## In5AlP5Bi (P3m1)
PBEsol results
calculated band gap E_g: 0.00 eV